DFT results

compound & space group & theory & computed band-gap energy [eV] \\
\hline
Tl$_{2}$TeCl$_{4}$I$_{2}$ & I4/m & HSE06 hybrid DFT & 2.60 \\